Q: What does r2SCAN give for the (113) surface of HfTiGe4 (Amm2)?
A: The surface energy is 1.15 J m-2.